First-principles data

rev-vdW-DF2//r²SCAN+rVV10 gives the reaction C2H5S* + H2 → EtSH + H* at a full inhibitor layer of ethanethiol (bound by EtSH → C2H5S* + ½ H2; 5.0 per nm²) on clean TiN(100) (simulation cell cross-section 1.78 nm²) (remark: r2SCAN+rVV10 missed its lab check on layers' densities and losses) an E(separated products) − E(separated reactants) of 1.61 eV.
transition-state theory on r²SCAN+rVV10 predicts that dicarbonyl(cyclopentadienyl)cobalt adsorbed on a full inhibitor layer of bis(dimethylamino)dimethylsilane (bound by SiMe2(NMe2)2 + H* → SiC4H12N* + C2H7N; 2.1 per nm²) on amorphous SiO2 with 4.1 OH/nm² (simulation cell cross-section 1.45 nm²) (remark: not checked against measurements; one patch of a glass that a learned potential made; the slab has a lower form; with estimated vibrations) has an activation energy of non-dissociative desorption at 250 °C (Arrhenius) of 0.54 eV, a log10 A (s⁻¹), molecular desorption, 250 °C of 17.2, a decadic logarithm of the molecular desorption rate constant in s⁻¹ at 150 °C of 10.7, a decadic logarithm of the molecular desorption rate constant in s⁻¹ at 250 °C of 11.9 and a decadic logarithm of the molecular desorption rate constant in s⁻¹ at 350 °C of 12.8.
transition-state theory on optB88-vdW//r²SCAN+rVV10 gives MoO2Cl2 adsorbed on a full inhibitor layer of tris(dimethylamino)(methyl)silane (bound by SiMe(NMe2)3 → SiC5H15N2* + C2H6N*; 1.3 per nm²), less one molecule per cell, on clean Mo(110) (simulation cell cross-section 1.54 nm²) (remark: not checked against measurements; with estimated vibrations) an activation energy of non-dissociative desorption at 400 °C (Arrhenius) of 4.84 eV, a decadic logarithm of the molecular desorption rate constant in s⁻¹ at 250 °C of -28.5, a decadic logarithm of the molecular desorption rate constant in s⁻¹ at 400 °C of -18.0 and a decadic logarithm of the molecular desorption rate constant in s⁻¹ at 550 °C of -11.5.
ωB97M-V//r²SCAN+rVV10 gives H2 adsorbed on amorphous Al2O3 with 7.2 OH per nm², carrying the product of O-H* + Mo(PhEt)2 → O-Mo(PhEt)(PhEt·H)* (2.22 nm² cell) (remark: not checked against measurements; one patch of a glass that a learned potential made; the slab has a lower form) a molecular adsorption energy, E(surface + molecule) − E(surface) − E(molecule) of -0.07 eV.
transition-state theory on r²SCAN+rVV10 gives the reaction Hf(NMe2)4 → C8H23HfN4* + H* (by C-H scission; Hf(NMe2)4 = tetrakis(dimethylamido)hafnium) at a full inhibitor layer of 1-octanethiol (bound by OctSH → C8H17S* + ½ H2; 6.1 per nm²), less one molecule per cell, on clean W(110) (lateral cell area 1.48 nm², under 10 Pa of gas) (remark: not checked against measurements; from a constrained structure, not a true saddle; the inhibitors move aside, over an unknown barrier; with estimated vibrations) an activation energy for reaction out of the adsorbed state from the Arrhenius equation at 250 °C of 4.83 eV, a lg(A/s⁻¹) for the forward reaction of the adsorbed reactant, T = 250 °C of 8.5, a log10[k(250 °C)/s⁻¹] for the adsorbed precursor state reacting of -38.0 and a log10 of the fraction of impinging molecules that react at 250 °C of -52.7.
transition-state theory on r²SCAN+rVV10 gives tricarbonyl(2,3-dimethylbutadiene)ruthenium adsorbed on hydroxylated hexagonal La2O3(0001), with 10.0 OH per nm² (1.20 nm² cell, gas at 10 Pa) (remark: not checked against measurements; the slab has a lower form; the surface has many forms, and lower ones may exist) a log10 of the equilibrium site occupancy (fraction of sites) by the intact molecule at 250 °C, neglecting reactions of -6.7.
transition-state theory on rev-vdW-DF2//r²SCAN+rVV10 predicts that the reaction Ru(tmm)(CO)3 → Ru(tmm)(CO)2* + CO (Ru(tmm)(CO)3 = tricarbonyl(trimethylenemethane)ruthenium) at a full inhibitor layer of butanethiol (bound by BuSH + F* → C4H9S* + HF; 4.2 per nm²) on a-HfO2 with 6.7 F/nm² (lateral cell area 1.19 nm², under 10 Pa of gas) (remark: not checked against measurements; a higher saddle may lie on the way; a surface atom is drawn up, over an unknown barrier; an unconfirmed saddle; one patch of a glass that a learned potential made; the slab has a lower form; with estimated vibrations) has a log₁₀ of the net reaction rate per surface site (s⁻¹) at 150 °C, side reactions ignored of -31.2, a log₁₀ of the net reaction rate per surface site (s⁻¹) at 250 °C, side reactions ignored of -25.4 and a log₁₀ of the net reaction rate per surface site (s⁻¹) at 350 °C, side reactions ignored of -21.5.
r²SCAN+rVV10 predicts that the reaction HfCp(NMe2)3 → Hf(C5H5)(NMe2)2* + NMe2* (HfCp(NMe2)3 = (cyclopentadienyl)tris(dimethylamido)hafnium) on Ru(0001) slab carrying a complete H adlayer in the fcc hollows (simulation cell cross-section 1.01 nm²) (remark: this method missed its lab check on barriers; a lower, reacted state exists; an approximate top, which may be no true saddle; crowded by its periodic images) has a barrier height measured from the adsorbed state of 1.49 eV.
r²SCAN+rVV10 predicts that bis(ethylcyclopentadienyl)ruthenium adsorbed on a full inhibitor layer of 1,2,4-triazole (bound by triazole → C2H2N3* + ½ H2; 5.4 per nm²) on bare Cu(111) (1.48 nm² cell) has a shortest H–N distance between the molecule and an inhibitor (H in the molecule, N in the inhibitor) of 2.55 angstrom, a height of the precursor Ru atom above the topmost heavy atom of the undisturbed layer of 3.6 angstrom and a net molecular charge in the adsorbed state (Bader partitioning) of 0.31 e.
r²SCAN+rVV10 gives H2 adsorbed on Si(100)-(2×1), with one H on each dimer atom, carrying the product of Si-H* + Mo(NMe2)4 → Si-Mo(NMe2)3* + HNMe2 (simulation cell cross-section 1.18 nm²) (remark: the precursor's own reaction is doubtful) a shortest adsorbate–surface H–Mo distance (H of the adsorbate, Mo of the surface) of 1.87 angstrom and a largest adsorption-induced H–H bond stretch in the molecule of 14 %.
r²SCAN+rVV10 predicts that the reaction Ge-H* + SnCl4 → Ge-SnCl3* + HCl on H/Ge(100)-(2×1) at one H per dimer atom (simulation cell cross-section 1.28 nm²) (remark: not checked against measurements) has an E(adsorbed products) − E(separated reactants) of -0.78 eV and a reaction energy for desorption of the gaseous product of 0.24 eV.
transition-state theory on r²SCAN+rVV10 gives the reaction MoH2(C5H5)* + H2 → MoH3(C5H5)* + H* (with that H on an atom that held the fragment) on amorphous Si3N4 with 4.3 NH2 and 4.3 NH per nm², carrying the product of N-H* + MoCp2H2 → N-MoH2(C5H5)* + CpH (1.16 nm² cell, gas at 10 Pa) (remark: not checked against measurements; its edge-sharing tetrahedra may be unusually reactive; one patch of a glass that a learned potential made; the slab has a lower form) a log10 of the reverse rate constant in s⁻¹ at 250 °C of 8.0.
transition-state theory on rev-vdW-DF2//r²SCAN+rVV10 predicts that the reaction HfCl4 → HfCl3* + Cl* at a full inhibitor layer of pyridine (bound by pyridine → C5H4N* + ½ H2; 4.2 per nm²) on bare Pt(111) (1.67 nm² cell, gas at 10 Pa) (remark: not checked against measurements; the inhibitors move aside, over an unknown barrier; with estimated vibrations) has an activation energy for reaction out of the adsorbed state from the Arrhenius equation at 250 °C of 1.81 eV, a log10[k(250 °C)/s⁻¹] for the adsorbed precursor state reacting of -4.3, a log10 of the reverse rate constant in s⁻¹ at 250 °C of 12.2 and a log10 of forward reaction events per site per second at 250 °C, disregarding the reverse reaction of -14.1.
r²SCAN+rVV10 gives the reaction O-H* + RuCpEt(CO)2 → O-RuEt(CO)2* + CpH (RuCpEt(CO)2 = dicarbonyl(cyclopentadienyl)(ethyl)ruthenium) on wurtzite CoO(0001) with 5.7 bridging OH per nm² (a model of cobalt's native oxide) (1.40 nm² cell) (remark: not checked against measurements) an E(adsorbed products) − E(separated reactants) of -0.24 eV, an E(separated products) − E(separated reactants) of 0.14 eV and a reaction energy for desorption of the gaseous product of 0.38 eV.
optB88-vdW//r²SCAN+rVV10 predicts that pentakis(dimethylamido)tantalum adsorbed on a full inhibitor layer of acetic acid (bound by AcOH → C2H3O2* + ½ H2; 5.2 per nm²), less one molecule per cell, on bare cubic TaN(100), distorted (1.54 nm² cell) (remark: not checked against measurements; its electronic state is in doubt; the ideal slab's distortion is peculiar to this cell) has a molecular adsorption energy, E(surface + molecule) − E(surface) − E(molecule) of -1.36 eV.
rev-vdW-DF2//r²SCAN+rVV10 predicts that the reaction Mo(CO)2(NO)* + H2 → Mo(CO)(NO)(H2)* + CO on amorphous WO3 with 4.1 OH per nm² (a model of tungsten's native oxide), carrying the product of O-H* + Mo(MeCp)(CO)2(NO) → O-Mo(CO)2(NO)* + MeCpH (1.46 nm² cell) (remark: not checked against measurements; one patch of a glass that a learned potential made; the precursor's own reaction is doubtful) has an E(adsorbed products) − E(separated reactants) of 1.14 eV, an E(separated products) − E(separated reactants) of 1.29 eV and a reaction energy for desorption of the gaseous product of 0.16 eV.
r²SCAN+rVV10 predicts that the reaction O-H* + Mo(NMe2)4 → O-Mo(NMe2)3* + HNMe2 (Mo(NMe2)4 = tetrakis(dimethylamido)molybdenum) on amorphous-like RuO2 layer on Ru(0001) with 3.8 surface OH per nm² (modelling Ru's native oxide) (simulation cell cross-section 1.57 nm²) (remark: one patch of a glass that a learned potential made) has a partial charge of the reacting H atom at the transition state from Bader analysis of 0.58 e, a partial charge of the reacting Mo atom at the transition state from Bader analysis of 2.42 e and a partial charge of the reacting N atom at the transition state from Bader analysis of -1.15 e.